DFT results

orthorhombic Sc2BaS4 (Pnma) by r2SCAN → ε(0) 16.8
AgZr2(PO4)3 (R-3c) by r2SCAN → ε(0) 13.4